DFT results

[r²SCAN] Cs3AcF6 (space group R-3): density = 4.25 g/cm³, energy above competing phases = 57 meV/atom, cohesive energy = 4.58 eV/atom
[r2SCAN+rVV10] Co1 Na2 Te2 (space group Ibam): net moment = 0.00 μB/atom